Simulation summary

PBEsol predicts that ZrGeO4 (R-3m, no. 166) (+3.6% [1-100]/[0001] shear strain) has a calculated direct band gap of 4.577 eV.
PBE gives Cs2NaAuCl6 (I4/mmm) (+2.4% biaxial strain in the (110) plane) a calculated direct band gap of 1.083 eV.
PBE gives Ga2AlAs3 (P3m1) a calculated direct band gap of 0.523 eV.
HSE06@PBE predicts that HfGe4SiN8 (R3m, no. 160) (-0.8% (10-10) biaxial strain) has a calculated direct band gap of 3.236 eV.